First-principles data

Calculations on a parallel-plate capacitor of wurtzite-type AlN(0001) with both Pt(111) plates grounded (8 cation planes thick, fcc Pt strained to fit the film, abrupt single-domain model, with 1/3 N removed and 1/3 O added for each outermost cation at its top interface, polarized toward the top interface, at the interface that the polarization points toward) with r²SCAN+rVV10 (remark: not checked against measurements; an electrode reconstructed) yield an Al(film)–Pt(electrode) contacts per unit interface area of 28.0 per nm², a shortest distance from a film aluminum atom to an electrode platinum atom of 2.40 Å and a mean separation of film Al and electrode Pt atoms in contact across the interface of 2.62 Å.